Calculated properties

La(001) on Ti-ended Ti2SnC(0001) (211 MAX structure) by r2SCAN+rVV10 → spacing 2.88 Å
CuPd(110) on BeAl2O4(101) (olivine structure) by r2SCAN+rVV10 → spacing 1.44 Å